DFT results

In experiments on unstrained ZnTe (cubic, F-43m), the refractive index is 2.99 (at 633 nm). In experiments on unstrained ZnTe (zincblende, F-43m), the electronic permittivity is 7.3. Calculations on ZnTe (F-43m) (+1% biaxial strain in the (001) plane) with GGA-PBE (remark: doubtful) yield an ε_∞ (isotropic average) of 9.194 and a long-wavelength refractive index n_∞ averaged over polarisation directions of 3.032.